Computed values

r2SCAN gives Ir₅Ti₂MgB₂ [P4/mbm] a mean Mg Bader volume of 4.5 Å^3, a mean Ti Bader volume of 9.4 Å^3, a mean Ir Bader volume of 18.9 Å^3 and a mean B Bader volume of 6.0 Å^3. r²SCAN+rVV10 gives C₉H₁₅N₅O₃ [P-1] a mean C Bader volume of 7.2 Å^3, a mean H Bader volume of 5.0 Å^3, a mean O Bader volume of 16.5 Å^3 and a mean N Bader volume of 12.7 Å^3.